r²SCAN run on trigonal NaBiNi2O6 (P312) finished: enthalpy of formation = -1.11 eV atom⁻¹
r2SCAN+rVV10 run on rhombohedral ScCl (R-3m) (remark: the magnetic order is undecided) finished: largest atomic magnetic moment = 0.39 μ_B, Js = 0.22 T, unsigned degree of spin polarisation at EF = 75 %, energetic preference for ferromagnetism over the lowest-lying alternative ordering = 1 meV per magnetic atom
r²SCAN run on trigonal ZnIr2Se4 (P-3m1) finished: theoretical density = 8.19 g cm⁻³, energy relative to the most stable decomposition products = 188 meV/atom, atomization energy per atom = 4.01 eV atom⁻¹
Quantum ESPRESSO (PBE, charged gate) run on CCH|Ge1Si1|H at +1.5% strain with 11×10¹² electrons per cm² finished: Stark-induced change in the band gap = 47 meV
r2SCAN+rVV10 run on orthorhombic Ba2CuO2Br (Pmmn) finished: enthalpy of formation = -2.22 eV atom⁻¹
r2SCAN+rVV10 run on hexagonal RbAs4O6I (P6/mmm) finished: enthalpy of formation = -1.41 eV atom⁻¹
GGA-PBEsol run on diamond (111) terminated with 2/3 N and 1/3 Cl under −2% strain finished: grafting energy E_graft = 0.793 eV per site
GGA-PBE run on tetragonal AcPdBiTe (P4/nmm) finished: net magnetization = 0.00 μB per atom